Nb2Ru (#164), lattice fixed to that of Hf2Ru; r2SCAN-L; D(E) averaged from about 0.2 eV below to about 0.2 eV above E_F: 0.520 states/eV per atom
C15 LaCo2 (#227); r2SCAN+rVV10; D(E) averaged from about 0.2 eV below to about 0.2 eV above E_F: 0.982 states/eV per atom; spin polarisation in the vicinity of the Fermi level: -41.88 %; maximum local spin moment: 1.153 μB